Simulation summary

DFT (r2SCAN) gives WMg3N4 [No. 31] a temperature coefficient of the conduction band edge at 300 K (fixed lattice) of -0.31 meV/K, a zero-point renormalization of the conduction band minimum at fixed lattice parameters of -251 meV and an electron–phonon renormalisation of the conduction band minimum at 300 K with fixed lattice parameters of -305 meV.